Calculated properties

amorphous InGaZnO4 surface with OH at an areal density of 6.9 nm⁻², surface Ga atom (bonded to 4 O, and to O of the adsorbate; 2.6 Å below the adsorbate-free surface's top heavy atom) beside intact adsorbed EtOH, adsorption density 0.86 nm⁻²
functional: HSE06 ΔSCF on r²SCAN+rVV10 geometries
remark: its lab check passed, but had no case like this; one small patch, and a learned potential made the glass; the surface is metastable, as it has a lower form
ΔEB(Ga 2p3/2) relative to the substrate line: 0.53 eV